Computed values

With PET-OMAD-S (machine-learned potential), we obtain for PtRu (P4/mmm) (biaxially strained by -1.6% in the (001) plane) (remark: without LO-TO splitting) a highest-frequency Γ mode without LO–TO splitting of 210 cm⁻¹.
Calculations on ordered KCl<sub>0.5</sub>Br<sub>0.5</sub> (R-3m) with PET-OMat-S+D3(BJ) (machine-learned potential) (remark: without LO-TO splitting) yield a highest-frequency Γ mode without LO–TO splitting of 152 cm⁻¹.
Calculations on LuLaO<sub>3</sub> (P3m1) with SevenNet-0 (machine-learned potential) (remark: without LO-TO splitting) yield a highest-frequency Γ mode without LO–TO splitting of 516 cm⁻¹.
Calculations on ordered Ge<sub>0.1</sub>Si<sub>0.9</sub> (R3m) with PET-OMat-S (machine-learned potential) (remark: without LO-TO splitting) yield a highest-frequency Γ mode without LO–TO splitting of 500 cm⁻¹.